At the RPBE level, a (0 0 1) slab of tetragonal CaCo₂P₂ [No. 139] shows an adsorption energy of H by RPBE of -0.10 eV, an adsorption energy of N by RPBE of -0.77 eV and an adsorption energy of H less that of N by RPBE of 0.67 eV.
At the r2SCAN+rVV10 level, monoclinic KGaSe₂ [No. 15] shows a shear modulus of 13 GPa and a Young's modulus of 35 GPa.
At the r2SCAN+rVV10 level, LiCuAl2Se4 [I-4] shows a density of 4.16 g/cm³, an energy above competing phases of 6 meV/atom and a cohesive energy of 3.99 eV/atom.
According to r2SCAN, orthorhombic Li₄BaZn [No. 47] has an energy of formation of -0.04 eV per atom.
At the r2SCAN level, monoclinic K₈Ba₈IrNb₇S₃₂ [No. 6] shows a volume of 29.1 Å³ per atom.
According to r2SCAN+rVV10, PtTlBi [F-43m] has a calculated band gap of 0.00 eV.
According to r2SCAN+rVV10, trigonal KSiIO₆ [No. 149] has a density of 3.91 g/cm³ and a cohesive energy of 4.25 eV/atom.
According to r2SCANh, orthorhombic BiRhHf₁₄Ti₈O₄₈ [No. 35] has an energy of formation of -3.38 eV per atom.